{"compound": "adsorbed Cu monomer on compressively strained Co(0001) (3%, biaxial)", "method": "RPBE", "shortest adatom–Co bond length at the saddle point of the hop with the lowest activation energy [Å]": 2.37, "height above the topmost atom of the clean surface at the saddle point of the lowest-barrier hop [Å]": 1.98, "Bader charge at the saddle point of the lowest-barrier hop [e]": 0.04, "Hirshfeld spin moment (absolute value) of the diffusing adatom at the top of the lowest hopping barrier [μB]": 0.07}
{"compound": "one molybdenum adatom on a 1×1 commensurate cobalt overlayer two atomic layers thick on Cu(111)", "method": "PBEsol", "remark": "the added element's arrangement is assumed", "shortest adatom–Co bond length at the saddle point of the hop with the lowest activation energy [Å]": 2.15, "height above the topmost atom of the clean surface at the saddle point of the lowest-barrier hop [Å]": 1.53, "Bader charge at the saddle point of the lowest-barrier hop [e]": 0.41, "Hirshfeld spin moment (absolute value) of the diffusing adatom at the top of the lowest hopping barrier [μB]": 0.79}